missing O atom near the interface of SiO2 with 4H-SiC(11-20), 4.0 Å into the amorphous SiO2 from interface 2, at a site bonded to 2 Si by DFT-r2SCAN (remark: one site in one model; not converged with the cell's size; the same calculation in HSE06 missed its lab check) → thermodynamic transition level ε(+2/0) relative to the 4H-SiC valence band maximum 0.28 eV